Computed values

| Crystal | System | Method | Remark | Transition level above valence band of monoclinic HfO2 (+1/0) [eV] |
|---|---|---|---|---|
| an O vacancy near the interface of monoclinic HfO2(001) on amorphous SiO2 | 0.2 Å into the monoclinic HfO2 from interface 1 | TASK | one site in one model; a metastable level in HSE06; the same calculation in HSE06 missed its lab check | 2.47 |